First-principles data

LDA run on tetragonal SnZnNiCo [P4mm, tetragonal], +2.4% biaxial strain in the (001) plane, other dimensions held finished: net magnetic moment μ = 0.15 μ_B/atom
PBE run on hexagonal Ga2MnSiO6 [P-6m2, hexagonal], on the lattice of MnGa2GeO6 finished: net magnetic moment μ = 0.46 μ_B/atom
PBEsol run on tetragonal MoTiSr2O6 [I4/m, tetragonal], +1% biaxial strain in the (110) plane finished: net magnetic moment μ = 0.00 μ_B/atom
LDA run on hexagonal ordered CoPdSi0.5Ge0.5 [P-6m2, hexagonal] (remark: not the ground state) finished: net magnetic moment μ = 0.08 μ_B/atom
rSCAN run on MnFe2Ni3 [P4/mmm], -1% biaxial strain in the (001) plane finished: net magnetic moment μ = 1.79 μ_B/atom
PBE+D3(BJ) run on VReS4 [P-3m1], +1.5% biaxial strain in the (0001) plane finished: net magnetic moment μ = 0.11 μ_B/atom
PBE run on Mn3NiN [P4/mmm] finished: net magnetic moment μ = 0.93 μ_B/atom
PBEsol run on hexagonal Ga6Co6Mg [P6/mmm, hexagonal] finished: net magnetic moment μ = 0.25 μ_B/atom
PBEsol run on orthorhombic Ni2FeMnP2 [Pmn2_1, orthorhombic], -1% biaxial strain in the (001) plane finished: net magnetic moment μ = 0.46 μ_B/atom
PBE run on orthorhombic Pd5Co4Fe3 [Pmmm, orthorhombic] finished: net magnetic moment μ = 1.48 μ_B/atom
LDA run on Cr3CuZn4 [Im-3m] finished: net magnetic moment μ = 0.00 μ_B/atom
rev-vdW-DF2 run on monoclinic NbFeS4 [P2/m, monoclinic], at 3 GPa finished: net magnetic moment μ = 0.13 μ_B/atom
PBE run on tetragonal Ni6PtFe [P4/mmm, tetragonal] finished: net magnetic moment μ = 0.86 μ_B/atom
PBEsol run on VOBr, 2D form, +2% uniaxial strain along a shortest lattice vector finished: net magnetic moment μ = 0.67 μ_B/atom
r2SCAN run on KCr7O12 [R-3] finished: net magnetic moment μ = 0.95 μ_B/atom
LDA (VWN) run on VO2, sheet finished: net magnetic moment μ = 0.17 μ_B/atom
PBE run on orthorhombic Co2Ge [Pnma, orthorhombic] finished: net magnetic moment μ = 0.40 μ_B/atom
r2SCAN run on orthorhombic Ni3FeB2 [Fmm2, orthorhombic] (remark: not the ground state) finished: net magnetic moment μ = 0.50 μ_B/atom
vdW-DF-C09 run on LiFeNbO4 [Imma] finished: net magnetic moment μ = 0.57 μ_B/atom
PBE run on L10 PdMn [P4/mmm, tetragonal] finished: net magnetic moment μ = 0.00 μ_B/atom
LDA run on tetragonal Al2AgCo [P4/mmm, tetragonal], -2.4% biaxial strain in the (001) plane finished: net magnetic moment μ = 0.00 μ_B/atom
PBEsol run on rhombohedral Al3Ni2Co2 [R-3m, rhombohedral], +2.4% biaxial strain in the (0001) plane, other dimensions held (remark: doubtful) finished: net magnetic moment μ = 0.41 μ_B/atom
PBE run on hexagonal CeH3O3 [P6_3/m, hexagonal] finished: net magnetic moment μ = 0.14 μ_B/atom
PBEsol run on L12 MnPt3 [Pm-3m] finished: net magnetic moment μ = 1.05 μ_B/atom [lab value: saturation moment per atom 1.01 μB (Cu3Au type, 0 K, ordered state)]